DFT results

Crystal, Space group, Theory, Energy relative to hcp [meV per atom]
Kr (krypton), No. 225, MACE-MPA-0+D3(BJ) (machine-learned potential), -1.17